Computed values

When AlB3P2Sb2 [Cmm2] is calculated with HSE06, the Hill shear modulus is 81.10 GPa, the polycrystalline Young's modulus (Hill) is 194.8 GPa, the ν_VRH is 0.201, the empirically predicted hardness HV is 12.25 GPa, the longitudinal acoustic velocity (polycrystalline average) is 6.943 km/s and the transverse sound velocity vt of the polycrystalline aggregate is 4.248 km/s.